3C-SiC in F-43m, Be on Si's site, charge -1, 1 unpaired electron by PBEsol (partly with r2SCAN force constants) + T-matrix (remark: not checked against measurements; the defect's scattering is probably a little low; a charged defect's resonance can depend on the cell's size; leaves out scattering by the defect's spin or reorientation; from a small supercell, whose images affect the defect strongly; sensitive to a small gap between the defect's levels) → lowest resonant phonon-scattering frequency (sharp or broad, from the scattering phase shifts) 12 THz
TaN(100) (cubic, clean, distorted), surface N atom (bonded to 4 Ta, and to Zr of the adsorbate; 0.2 Å above the adsorbate-free surface's top heavy atom) beside intact adsorbed Zr(NEtMe)4, coverage = 0.65/nm2 by RPBE ΔSCF on r2SCAN+rVV10 geometries (remark: its lab check passed, but had no case like this; the thin slab distorts; the surface is metastable, as it has a lower form; the slab is probably too thin, so it may be 0.4 eV off) → core-level N 1s binding energy (from the Fermi level, calibrated to one measured line) 397.77 eV, core-level N 1s binding-energy shift (relative to the substrate's own line) -0.68 eV
SiCl adsorbed on Ni-terminated δ-Ni2Si(100) (axes b < a < c) precovered with 3.8 SiCl per nm², surface cell area 1.05 nm² by r2SCAN+rVV10//rev-vdW-DF2 (remark: the same calculation in rev-vdW-DF2 missed its lab check on clean surfaces) → formation energy (against SiH4(g), HCl(g) and H2(g)) -2.12 eV, change in adsorption energy from the clean surface (positive if weaker) -0.40 eV
uncoated GaN(10-10) substrate, ordered monolayer of the thiol C6HF5S (R-SH → RS* + H*, R = pentafluorophenyl, H* on a surface anion), molecular coverage 4.06 nm⁻², 2 per periodic cell by rev-vdW-DF2 (remark: this kind of calculation missed its lab check; such changes were mostly too negative) → change in work function on coating (the step in the vacuum level, with no band bending) 0.87 eV
elementary step CH3CH(CH3)OH* → CH3C(CH3)OH* + H* on EtCp-covered Mo(110) (2.3 EtCp nm⁻²), surface cell area 1.75 nm² by harmonic transition-state theory on RPBE//rev-vdW-DF2 (remark: may be too fast, as any rise to the separated fragments isn't counted) → log10 of the reaction probability per collision from the gas (300 °C, if the layer doesn't block it) -22.1
a free-standing (100) film of 8 cation layers cut from tetragonal (P42/nmc) HfO2, indexed on a 3.6 × 3.6 × 5.2 Å cell, 2×1 cell, bare by r2SCAN+rVV10 (remark: not checked against measurements; it may have no barrier to the lower form; only metastable; the k-mesh can miss a band edge) → electron affinity (from the bulk band edge, face with the higher vacuum level) 3.57 eV, electron affinity (from the bulk band edge, face with the lower vacuum level) 1.97 eV
near-interface Si dangling bond with three Si back-bonds at HfO2/Si(001), 0.7 Å into the Si from interface 2, the lower (001) face of Si against HfO2, total charge 0, reaction: Si-H + H2O → Si-OH + H2 by r2SCAN+rVV10 (remark: one path at one site in one model; an end point may not be fully relaxed; more than one step, with one saddle converged; not checked against measurements) → energy of the transition state relative to the neutral passivated site alone and H2O in the gas -0.24 eV
Al2O3 (amorphous, 7.2 surface OH per nm²), Zr atom (in C11H24N3Zr; bonded to 3 N and 5 C, and to O of the surface) of reacted ZrCp(NMe2)3 (turned into C11H24N3Zr (with H from the slab, on O)), coverage = 0.45/nm2 by r2SCAN on r2SCAN+rVV10 geometries (remark: one small patch, and a learned potential made the glass; the surface is metastable, as it has a lower form; other products may be lower) → Bader charge of Zr (ground state) 2.33 e, Bader charge of Zr (with the core hole, counting its charge) 2.21 e, adsorbate's gain of Bader electrons with the core hole (which overstates the charge transfer) 0.16
wurtzite AlN in P63mc, Ge on Al's site next to Mg on Al's site, charge +1, spin 1/2, about Cs symmetry, nucleus: Al with 4 N at 1.87 to 1.91 Å, 1.91 Å from the atom with the most spin, mean of 2 alike by HSE06 hybrid DFT (remark: the isotropic part lacks core polarization) → isotropic ²⁷Al hyperfine coupling a -26.1 MHz, axial ²⁷Al hyperfine coupling b (A∥ = a + 2b) 1.01 MHz
bare TiC(100), ordered monolayer of the carboxylic acid C7H6O2 (R-COOH → RCOO* + ½ H2, R = phenyl), 3.06 molecules per nm², 2 per cell by optB88-vdW on rev-vdW-DF2 geometries (remark: not checked against measurements) → reaction energy per molecule (from the uncoated surface and the gas, negative if favourable) -1.51 eV
SiH3CH3* → CH3* + SiH3* on Si-terminated Mo3Si(110) with 8.9 preadsorbed Si atoms/nm², surface cell area 1.35 nm² by optB88-vdW//rev-vdW-DF2 (remark: the same calculation in rev-vdW-DF2 missed its lab check on clean surfaces' barriers; the surface itself rearranges) → activation barrier from the adsorbed reactant 1.50 eV, reverse activation barrier from the separately adsorbed products 2.36 eV, energy of the transition state relative to the gas-phase reactant 1.03 eV
surface obtained by adsorbing 4.6 HBr per nm² on the bare (111) face of bixbyite-structured Y2O3, removal of one surface atom as YBr3(g), 1.94 nm² surface cell by HSE06//r2SCAN+rVV10 (remark: not checked against measurements; a rebuilt layer, which a real surface needn't reach; an upper bound) → removal energy (at the easiest site found, with any ligands taken from the surface) 5.35 eV
Ti monomer at an A step (square microfacet) on Os(0001) by DFT (PBEsol) → energy at the step's foot relative to the terrace -1.245 eV
extra Si atom at an interstitial site near the SiO2/Si3N4 interface, 1.8 Å into the amorphous SiO2 from interface 1, bonded to 1 N + 2 O + 1 Si at charge +2, bonded to 2 O + 2 Si at charge 0 by HSE06 hybrid DFT (remark: one site in one model; includes a wider rearrangement of the stack; the defect moves or rebonds away from this site; not converged with the cell's size; this method missed its lab check) → transition level above valence band of amorphous Si3N4 (+2/0) 1.65 eV, transition level below conduction band of amorphous Si3N4 (+2/0) 2.79 eV, transition level above valence band of amorphous SiO2 (+2/0) 4.06 eV, transition level below conduction band of amorphous SiO2 (+2/0) 3.41 eV
rearranged form of bare β-Si3N4(0001), after adsorbing 5.3 H per nm², reaction 1/2 H2(g) → H(surface), 1.50 nm² cell by RPBE//r2SCAN+rVV10 (remark: not checked against measurements; a rebuilt layer, which a real surface needn't reach; its edge-sharing tetrahedra may be unusually reactive) → mean reaction energy (from zero up to this coverage) -1.13 eV, mean reaction energy (from 4.0 per nm² up to this coverage) -0.80 eV
cubic GaAs, selenium–vacancy defect pair (Se(As)–V(Ga)), charge -1, spin 1/2, about Cs symmetry, nucleus: As with 3 Ga at 2.43 to 2.47 Å, with the most spin, mean of 2 alike by HSE06 hybrid DFT (remark: probably depends on the cell's size) → quadrupole coupling eQVzz/h of ⁷⁵As 47.7 MHz, field-gradient asymmetry η 0.43, net spin on the atom (in its Voronoi cell) 0.270 electrons, net s spin on the atom (in its PAW sphere) 0.019 electrons, net p spin on the atom (in its PAW sphere) 0.136 electrons